First-principles data

amorphous Si36N22C28H54 (SiCN:H, [H] = 39 at.%), reaction Si-CH3 + NH3 → Si-NH2 + CH4 of one molecule with one Si-CH3 bond, at one 1.85 Å bond picked for a low product, with the attacked Si bonded to 2 N and 2 C, and the leaving C to 3 H and 1 Si at angles of 108°, 110° and 114° to the bond, with the molecule beside it, before it reacts by r²SCAN+rVV10 (remark: the glass is a bond-switching model) → internuclear distance r between the attacked silicon and the leaving carbon 1.85 Å, d(Si–N) between the attacked atom and the N from the molecule 5.41 Å, distance between the N of the molecule and the transferred H 1.02 Å, distance between the leaving C and the transferred H 3.57 Å